We ran r²SCAN on HgBeS2 (R3m) and found that its hole effective mass (harmonic mean over directions) is 0.409 mₑ.

When AgLi2KI4 (Aem2) is calculated with HSE (remark: doubtful), the hole effective mass (harmonic mean over directions) is 2.439 mₑ.

When LiCu3Cl4 (I-42m) is calculated with HSE, the hole effective mass (harmonic mean over directions) is 1.504 mₑ and the median optical transition energy is 10.24 eV.

When CdZn3SSe2Te (Pm) is calculated with TASK, the hole effective mass (harmonic mean over directions) is 0.331 mₑ.

We ran GGA-PBEsol on LaMgNO (Pca21) and found that its hole effective mass (harmonic mean over directions) is 0.894 mₑ, its Hill shear modulus is 38.06 GPa, its Young's modulus (Voigt–Reuss–Hill average) is 100.9 GPa, its Poisson's ratio (Hill) is 0.325 and its polycrystalline P-wave velocity is 5.326 km/s.

When ZnInPS (R3m) is calculated with DFT-LDA, the hole effective mass (harmonic mean over directions) is 0.167 mₑ.

We ran TASK on Al6Ga4P2Sb3As5 (C2) and found that its hole effective mass (harmonic mean over directions) is 0.252 mₑ.

When B5As3Sb2 (C2) is calculated with DFT-LDA, the hole effective mass (harmonic mean over directions) is 0.239 mₑ.

We ran r2SCAN+D4 on GaAlSiO5 (Cmc21) and found that its hole effective mass (harmonic mean over directions) is 1.911 mₑ.

When Zn4CaBaO6 (C2/m) is calculated with GGA-PBEsol (remark: doubtful), the hole effective mass (harmonic mean over directions) is 1.029 mₑ.

We ran r2SCAN+D4 on BeCd3S2Te2 (R3m) and found that its hole effective mass (harmonic mean over directions) is 0.315 mₑ.

When BaPbHgO2Br2 (Cm) is calculated with GGA-PBEsol (remark: doubtful), the hole effective mass (harmonic mean over directions) is 2.918 mₑ.

We ran r²SCAN on HgZn3Cd2S5Te (P1) and found that its hole effective mass (harmonic mean over directions) is 0.326 mₑ and its formation energy referenced to the P3 phases of Cd2Zn4S5Te and Cd2Hg4S5Te is -5.925 meV/atom.

We ran HSE on Li12TaBi3O16 (R3m) (remark: doubtful) and found that its hole effective mass (harmonic mean over directions) is 1.897 mₑ.

When a 2D sheet of InAgP2Se6 (P-31c) (4L) is calculated with mBEEF, the hole effective mass (harmonic mean over directions) is 0.982 mₑ.

We ran GAM on SnZnCs2Se4 (I-42m) and found that its hole effective mass (harmonic mean over directions) is 0.736 mₑ.

We ran HLE17 on TaMg2N3 (C2/c) and found that its hole effective mass (harmonic mean over directions) is 0.677 mₑ.

We ran r²SCAN on Zn4Mg2Se4STe (Cm) and found that its hole effective mass (harmonic mean over directions) is 0.383 mₑ and its formation energy referenced to the Cm phases of Mg2Zn4Se5Te and Mg2Zn4S5Te is 2.719 meV/atom.

We ran GGA-PBEsol on W3SeO12 (R-3) and found that its hole effective mass (harmonic mean over directions) is 3.784 mₑ and its formation energy referenced to the R-3c phases of WO3 and SeO3 is 6.469 meV/atom.

We ran GGA-PBEsol on CuAsO2 (C2) (remark: doubtful: two programs disagree under PBEsol) and found that its hole effective mass (harmonic mean over directions) is 0.875 mₑ.

We ran r²SCAN on NaFrH2 (P4/nmm) and found that its hole effective mass (harmonic mean over directions) is 1.503 mₑ.

When InGeTe3 (P-31m) is calculated with DFT-LDA (remark: doubtful: the gap is so narrow that the bands may be inverted), the hole effective mass (harmonic mean over directions) is 0.394 mₑ.

When Ge4Te3SSe4 (P1) is calculated with rev-vdW-DF2, the hole effective mass (harmonic mean over directions) is 1.307 mₑ.

We ran LDA (VWN) on a 2D sheet of AcFBrI (R3m) (3L) and found that its hole effective mass (harmonic mean over directions) is 0.691 mₑ.

We ran SCAN on Li12Ta3BiO16 (R3m) (remark: doubtful) and found that its hole effective mass (harmonic mean over directions) is 2.744 mₑ.

We ran GGA-PBEsol on Al4SrBaS4Se4 (C222) and found that its hole effective mass (harmonic mean over directions) is 0.800 mₑ, its Hill shear modulus is 20.53 GPa, its Young's modulus (Voigt–Reuss–Hill average) is 51.66 GPa, its highest phonon frequency at q = 0 for the cell used in the calculation is 474.1 cm-1, its formation energy referenced to the Cccm phases of BaAl2S2Se2 and SrAl2S2Se2 is 2.561 meV/atom and its Poisson's ratio (Hill) is 0.258.

We ran r2SCAN+rVV10 on Hg2SnCs2Te4 (C2/m) and found that its hole effective mass (harmonic mean over directions) is 0.768 mₑ.

We ran r2SCAN-L on SnMgSi2O6 (R3) and found that its hole effective mass (harmonic mean over directions) is 1.360 mₑ.

When a 2D sheet of PtHfS3Se (Pm) (1L nanosheet) is calculated with rVV10, the hole effective mass (harmonic mean over directions) is 0.792 mₑ.

When FrAgSnCl4F2 (C2) is calculated with HISS, the hole effective mass (harmonic mean over directions) is 3.076 mₑ, the Hill shear modulus is 4.00 GPa, the Young's modulus (Voigt–Reuss–Hill average) is 10.52 GPa, the highest phonon frequency at q = 0 for the cell used in the calculation is 550.5 cm-1, the Poisson's ratio (Hill) is 0.315 and the polycrystalline P-wave velocity is 1.963 km/s.

When MnTl2Br4Cl2 (I4/mmm) is calculated with DFT-LDA, the hole effective mass (harmonic mean over directions) is 0.421 mₑ, the maximum site-projected spin moment is 2.696 μ_B, the magneto-crystalline anisotropy energy per atom (positive values indicate an easy axis) is 0.110 meV/atom, the Ku is 0.709 MJ/m³ and the local orbital moment on the most magnetic species is 0.069 μ_B.

We ran GGA-PBEsol on Al4CdSb2As2Se (Pm) and found that its hole effective mass (harmonic mean over directions) is 0.213 mₑ, its median optical transition energy is 3.851 eV and its formation energy referenced to the R3m phases of CdAl4As4Se and CdAl4Sb4Se is 20.71 meV/atom.